DFT results

| formula | symmetry | functional | bandgap calculated with the PBE0 hybrid functional [eV] |
|---|---|---|---|
| Fr2RbCdF5 | P4/mmm | PBE0 | 6.59 |